First-principles data

Compound; Case; Theory; Remark; Result
Al(Me-amd) adsorbed on Al-terminated θ-CuAl2(001) precovered with 8.2 N per nm²; 1.46 nm² cell, Me-amd: N,N'-dimethylacetamidinate; rev-vdW-DF2; "the surface itself rearranges; the search may have missed a lower arrangement of the layer; may include a further rebuilding of the surface"; "net Bader charge on the adsorbate 1.60 e; work function change on adsorption -1.23 eV; highest harmonic wavenumber of the adsorbate 3063 cm-1"
slab model of the orthorhombic Pca21 Hf0.5Zr0.5O2 (110) surface (free-standing, 8 cation layers); polarization along the c axis, alternating Hf/Zr layers, coverage of 1 NH3 per 37 Å² on each surface; PBEsol on r2SCAN+rVV10 geometries; not checked against measurements; "surface energy (mean of both faces, relative to the crystal and free NH3 at 0 K) 0.98 J/m²; energy relative to the bulk monoclinic (P21/c) phase and free NH3 at 0 K 337.3 meV per cation; energy of the crystal that it was cut from relative to the bulk monoclinic (P21/c) phase 55.8 meV per cation; energy change from the bare film (per NH3 taken up, negative if favorable) -1.404 eV"
amorphous InGaZnO4 (cooled at 3 K/ps); "O atom (bonded to 2 In and 1 Zn; 3.34 Å from the defect) at interstitial H (charge -1; as a hydroxyl; nearest metals Zn at 2.3 Å, Zn at 2.5 Å, In at 2.6 Å, In at 2.6 Å and Ga at 3.0 Å)"; DFT-r2SCAN; "such values missed their lab check; a learned potential made the glass; it may ionize in a larger cell; metals trap two of the electrons, and in HSE06 such forms are almost never as stable as charge +1"; "quadrupole coupling C_Q of ¹⁷O 4.78 MHz; field-gradient asymmetry η 0.35"
gaseous Ca(O2CH); name: (formato)calcium; ωB97X-D3(BJ); -; "Ca-O distance (center to ligand) 2.285 Å; O-Ca-O angle 58 degrees"
[NiF(H2O)5]⁺(aq) + F⁻(aq) ⇌ [NiF2(H2O)4](aq) + H2O; -; ωB97M-V/SMD//B3LYP-D4 with 12 explicit outer waters; "this method missed its lab check; the method's mean absolute error on like measurements is 1.8 log units"; "log10 of the binding constant at 25 °C -1.4; standard Gibbs energy of reaction at 25 °C 7.9 kJ/mol"
polar orthorhombic (Pca21) HfO2 with Ca on 3.12% of the cation sites and compensating vacancies on 1.56% of the O sites; polar-phase (001) in-plane lattice, ε∥ = -3%, this phase in its lowest-energy epitaxial orientation, single quasirandom Hf31CaO63 supercell; r2SCAN+rVV10; -; "volume per cation site 32.74 Å³; mean in-plane stress (positive if tensile) -5.4 GPa"
vapor-phase ligand metathesis of WCl5 with SiH2I2 giving WCl4I and SiH2ClI; -; ωB97M-V//ωB97X-D3(BJ); -; "Eckart tunneling factor at the highest transition state (100 °C) 1; Eckart tunneling factor at the highest transition state (200 °C) 1; Eckart tunneling factor at the highest transition state (300 °C) 1; Eckart tunneling factor at the highest transition state (400 °C) 1"
SiClF(a) → SiCl(a) + F(a) on the Si-terminated (111) face of TiSi2, Strukturbericht C54; -; r2SCAN+rVV10//rev-vdW-DF2; not checked against measurements; reaction energy (each species adsorbed separately) 0.41 eV